Calculated properties

According to HSE06+D3, a nanosheet of LiH2N (C2/c) (3-layer slab) has a calculated band gap Eg of 4.1 eV.
According to HSEsol, MnKF3 (P21/m) (remark: not the ground state) has a calculated band gap Eg of 3.7 eV.
According to HSE12, the AlCoLa (100) surface (P21/c) (film thickness 9.4 Å) has a calculated band gap Eg of 0.0 eV.
At the DFT-HSE06 level, the InCu2SeS2 (010) surface (Cc) (film thickness 5.8 Å) shows a calculated band gap Eg of 0.0 eV.
According to DFT-HSE06, the PtV11 (001) surface (Immm) (film thickness 12.4 Å) has a calculated band gap Eg of 0.0 eV.
At the DFT-HSE06 level, Zn2SrK2Se3S (Cm) shows a calculated band gap Eg of 2.6 eV.
According to DFT-PBEsol, Zn2Cu4SiGeSe8 (Amm2) has a calculated band gap Eg of 0.0 eV.
At the DFT-HSE06 level, the Pd3Pt4Ru (100) surface (I4/mmm) (film thickness 9.7 Å) shows a calculated band gap Eg of 0.0 eV.
At the PBEsol+DMFT level, a nanosheet of Pt2SnVSe8 (C2/m) (2-layer slab) shows a calculated band gap Eg of 0.0 eV.
According to DFT-HSE06, the Cu2Pt2Y (100) surface (I4/mmm) (film thickness 3.7 Å) has a calculated band gap Eg of 0.0 eV.
According to DFT-PBEsol, the Y8C4Bi (110) surface (C2/m) (film thickness 10.4 Å) has a calculated band gap Eg of 0.0 eV.
According to DFT-HSE06, a (100) film of Sc2Au2Zn3 (about 9 Å thick (on the ordered crystal's own axes), with Pt for the outermost Au) has a calculated band gap Eg of 0.0 eV.